Computed values

r²SCAN+rVV10 with HSE06 band edges predicts that the F-43m BN(110)/Fm-3m Na₂S(110) interface, fit 2 has a valence band offset of the film with respect to the substrate of -0.895 eV and a conduction band offset of the film with respect to the substrate of 1.31 eV.